Calculations on gaseous Ni(Me-amd)2⁺ (doublet, cation of: bis(N,N'-dimethylacetamidinato)nickel) with PBE0-D3(BJ)//ωB97X-D3(BJ) yield an E_el(quartet) − E_el(doublet) of 0.67 eV.